compound & system & method & remark & result \\
\hline
SiH$_{3}$Cl* → SiH$_{3}$* + Cl* on Co/Si-terminated CoSi(100) with 1.3 iPr-amd per nm² & 1.56 nm² cell, iPr-amd: N,N'-diisopropylacetamidinate & r2SCAN+rVV10//rev-vdW-DF2 & not checked against measurements; it may split as it lands; the slab's lower magnetic state isn't used & reaction energy E$_{rxn}$, non-interacting separate adsorbates -0.27 eV \\
additional potassium atom in the amorphous Ru$_{37}$Ta$_{37}$N$_{26}$ matrix & optimized from starting points in the largest free-volume pockets, avg. over sites & r2SCAN & this method missed its lab check; a learned potential made the glass; other atoms move most in some hops; single hops understate the barrier to diffusion & min E$_{m}$ (single hop) 2.50 eV; solution energy at the transition state of the lowest-barrier hop (bulk K reference) 5.14 eV \\
bare β-Si3N4(10-10) & O atom (bonded to 2 O) of intact adsorbed O3, coverage 0.76 per nm² & HSE06 ΔSCF on r2SCAN+rVV10 geometries & not checked against measurements; a bond of the surface opens; less sure, as electrons probably drifted into a level that the hole pulls down & O 1s CLS vs. O bonded to 2 O in gas-phase O$_{3}$ -7.00 eV \\
La$_{2}$Si$_{2}$O$_{7}$ with an amorphous structure & reaction La-O + CH3OH → La-OCH3 + H-O of one molecule with one La-O bond, lowest value found among bonds of this type & rev-vdW-DF2 on r2SCAN+rVV10 geometries & the same calculation in r2SCAN+rVV10 missed its lab check on reaction energies; a learned potential made the glass; the search is unsure in glasses with a metal; the attacked bond doesn't fully break & Δ$_{r}$E relative to the infinitely separated molecule and glass, negative if exoergic -0.92 eV \\